DFT results

clean β-Si3N4(0001) surface, C atom (bonded to H, O and 2 C; one of 4 alike) of intact adsorbed Ti(OiPr)4, coverage 0.67 per nm² by r2SCAN+rVV10 (remark: the surface is metastable, as it has a lower form) -> d(C–H) 1.09 Å, d(C–O) 1.43 Å, carbon–carbon bond length 1.52 Å, perpendicular height above the outermost heavy atom of the adsorbate-free substrate 3.0 Å
isolated Pt adatom on single-layer hexagonal BN by HSE06+D3(BJ)//r2SCAN+rVV10 (remark: the same calculation in r2SCAN+rVV10 missed its lab check on metal adatoms) -> adatom binding energy relative to the free atom (negative = bound) -1.492 eV
a free-standing (100) film of 6 cation layers cut from antipolar orthorhombic (Pbca) ZrO2, indexed on a 10.1 × 5.3 × 5.1 Å cell, with 1 NH3 taken up on each face per 27 Å² cell by LDA on r2SCAN+rVV10 geometries (remark: not checked against measurements; the bare film is only metastable) -> total-energy change on adsorption per NH3 added to the pristine slab (negative if stabilizing) -1.785 eV
transition state of the second step of aqueous silicon–nitrogen bond cleavage by OH⁻ in the silicon nitride model compound Si(OH)3–NHSiH3, 6 further explicit waters, etchant at 1 mol/L, associative path; at this point: 2 H transfers by B3LYP-D4/C-PCM -> Si–N_LG distance (LG: leaving group) 1.928 Å, imaginary frequency magnitude 1039 cm⁻¹